DFT results

* Sn3S5Se (No. 156): optB88-vdW (remark: doubtful: it includes the strain energy of another functional's geometry) formation energy -0.4 eV per atom
* Sc2AlN3 (No. 71): DFT-PBE formation energy -1.6 eV per atom
* InCrScC (No. 187): DFT-PBE (remark: doubtful: it includes the strain energy of another functional's geometry) formation energy -0.3 eV per atom
* InScN2 (No. 123): PET-MAD-S 1.6 (machine-learned potential) formation energy -1.0 eV per atom
* Mn2HgCdS4 (No. 156): DFT-r2SCAN (remark: not the ground state) formation energy -0.8 eV per atom
* VLuAs2Cl2 (No. 6): r²SCAN+rVV10 (remark: doubtful: it includes the strain energy of another functional's geometry) formation energy -1.1 eV per atom
* MgTiO3 (I4/mcm): DFT-PBE formation energy -2.7 eV per atom; vs measured: MgTiO3 (R-3): formation enthalpy -1576.2 kJ/mol
* Al2Sc2Y3N7 (No. 160): DFT (LDA) (remark: doubtful: it includes the strain energy of another functional's geometry) formation energy -1.9 eV per atom
* AlB5N6 (No. 6): PET-OMAD-S (machine-learned potential) (remark: doubtful: it includes the strain energy of another functional's geometry) formation energy -1.2 eV per atom
* Ga3In3P4Sb2 (No. 8): vdW-DF formation energy -0.2 eV per atom
* wurtzite InN: DFT-r2SCAN (remark: doubtful: it includes the strain energy of another functional's geometry) formation energy -0.1 eV per atom; vs measured: formation enthalpy -4.2 kcal/mol (298 K)
* Ru3Ag (Cmmm): DFT-PBEsol formation energy 0.5 eV per atom